Compound  Space group  Functional  CIE 1976 lightness  Redness (a*)  Yellowness (b*)  CIELAB chroma
Ca2AgAl6  C2/m  r2SCAN  85  0.00  0.00  0.00